Calculated properties

SrIrP (space group P213); r²SCAN; compression modulus 109 GPa
mercury zinc telluride HgZn2Te3 (space group Imm2); r2SCAN+rVV10; compression modulus 49 GPa
Li2Tl2GeTe4 (space group Fmm2); r2SCAN+rVV10; compression modulus 25 GPa
barium palladium arsenide BaPd2As2 (space group P4/mmm); r2SCAN+rVV10; compression modulus 63 GPa
Rb3Y(BO3)2 (space group Pnnm); r2SCAN+rVV10; compression modulus 79 GPa
GdWO4Br (space group P-1); r2SCAN+U; compression modulus 46 GPa
CaLaFeSnO6 (space group P2_1); r2SCAN+U; compression modulus 170 GPa
O3-NaScO2 (space group R-3m); r²SCAN; compression modulus 115 GPa